First-principles data

In the lab, Cs2ZrCl6 (Fm-3m) shows a density of 3.33 g/cm³ (cubic) and a = 10.407 Å (cubic).
Task: estimate the r²SCAN result for Cs2ZrCl6 (Fm-3m).
Answer: density ρ 3.261 g/cc, average nearest-neighbor distance 2.754 Å, cell parameter a 10.51 Å and average distance d_avg from Cs to the 12 nearest atoms 3.718 Å